Computed values

compound & space group & case & method & remark & result \\
\hline
ordered PbZr$_{0.5}$Ti$_{0.5}$O$_3$ & R3m, rhombohedral & Al interstitial & DD-RSH-CAM & a lower state may be missing; this method missed its lab check on levels & free-to-bound emission linewidth at 300 K (hole capture in charge state +2) 0.77 eV \\
wurtzite ZnO & P63mc & Rh on Zn's site & DD-RSH-CAM & a charge may not be stable & emission linewidth at 300 K for electron capture by the +1 charge state 0.60 eV \\
α-quartz germania & P3$_1$21, trigonal & Ga replacing Ge & HSE & not checked against measurements & emission linewidth at 300 K for electron capture by the 0 charge state 0.75 eV \\
Si2ON2 & Cmc21 & C on N's site & HSE & not checked against measurements & emission linewidth at 300 K for electron capture by the 0 charge state 0.77 eV \\
2H-tungsten disulfide & P6$_3$/mmc, hexagonal & Ir replacing W & HSE & - & emission linewidth at 300 K for electron capture by the 0 charge state 0.22 eV \\
alpha-Si3N4 & P31c & interstitial Mn & DD-RSH-CAM & a lower state may be missing; this method missed its lab check on levels & free-to-bound emission linewidth at 300 K (hole capture in charge state +1) 0.60 eV \\
zinc-blende InP & F-43m & interstitial Al & DD-RSH-CAM & a lower state may be missing; this method missed its lab check on levels & free-to-bound emission linewidth at 300 K (hole capture in charge state +2) 0.24 eV \\
zinc-blende cadmium sulphide & F$\bar{4}$3m, cubic & Ti interstitial & DD-RSH-CAM & a lower state may be missing; this method missed its lab check on levels & emission linewidth at 300 K for electron capture by the +3 charge state 0.46 eV \\
4H-silicon carbide & P6$_3$mc, hexagonal & La replacing C, substitutional site 2b, coordination number 4 with Si ligands, mean bond length at the site 1.88 Å & HSE & not checked against measurements & free-to-bound emission linewidth at 300 K (hole capture in charge state -1) 0.35 eV \\
w-aluminum nitride & - & Co interstitial & DD-RSH-CAM & a lower state may be missing; this method missed its lab check on levels & emission linewidth at 300 K for electron capture by the +2 charge state 0.65 eV \\
ZrO2 & Pca21 & N on O's site, on the 4a site with 3 Zr + 1 O neighbours at a mean 2.23 Å & HSE & a charge may not be stable; not checked against measurements & emission linewidth at 300 K for electron capture by the 0 charge state 0.68 eV \\
YAG garnet & - & B interstitial & DD-RSH-CAM & a lower state may be missing; a charge may not be stable; this method missed its lab check on levels & free-to-bound emission linewidth at 300 K (hole capture in charge state 0) 0.85 eV \\
wurtzite beryllium oxide & - & Si replacing O & DD-RSH-CAM & - & free-to-bound emission linewidth at 300 K (hole capture in charge state 0) 0.88 eV \\
c-silicon & - & substitutional Mn & DD-RSH-CAM & this method missed its lab check on levels & free-to-bound emission linewidth at 300 K (hole capture in charge state -1) 0.20 eV \\
B-tantala & - & Gd replacing Ta & DD-RSH-CAM & - & emission linewidth at 300 K for electron capture by the -1 charge state 0.81 eV \\
ferroelectric lithium tantalate & - & W replacing Ta & HSE & a less sure level & free-to-bound emission linewidth at 300 K (hole capture in charge state 0) 0.74 eV \\
wurtzite GaN & P63mc & interstitial Co & DD-RSH-CAM & a lower state may be missing; this method missed its lab check on levels & free-to-bound emission linewidth at 300 K (hole capture in charge state +1) 0.55 eV \\
B-niobium(V) oxide & - & Zn interstitial & DD-RSH-CAM & a lower state may be missing; this method missed its lab check on levels & free-to-bound emission linewidth at 300 K (hole capture in charge state +1) 0.71 eV \\
cubic boron arsenide & - & W replacing B & DD-RSH-CAM & - & free-to-bound emission linewidth at 300 K (hole capture in charge state -1) 0.18 eV \\
CuAu-I Ga$_{0.5}$Al$_{0.5}$As & - & Au replacing Al, alloy with an ordered atomic arrangement & DD-RSH-CAM & - & free-to-bound emission linewidth at 300 K (hole capture in charge state -2) 0.20 eV \\
ordered In$_{0.125}$Al$_{0.875}$N & Cm, monoclinic & Ag replacing Al, ordered compound, not a random alloy, Wyckoff site 2a, 4 × N at d$_{avg}$ = 1.91 Å & DD-RSH-CAM & - & emission linewidth at 300 K for electron capture by the -1 charge state 0.52 eV \\
alpha-calcium fluoride & - & Na replacing Ca & DD-RSH-CAM & a lower state may be missing; this method missed its lab check on levels & emission linewidth at 300 K for electron capture by the 0 charge state 1.26 eV \\
tetragonal BaTiO3 & P4mm & Nb on Ti's site & DD-RSH-CAM & the perfect host is probably unstable at 0 K; this method missed its lab check on levels & free-to-bound emission linewidth at 300 K (hole capture in charge state 0) 0.75 eV \\
Al$_3$YN$_4$ & Cm, monoclinic & Fe replacing Y, alloy with an ordered atomic arrangement & DD-RSH-CAM & this method missed its lab check on levels & emission linewidth at 300 K for electron capture by the +1 charge state 0.56 eV \\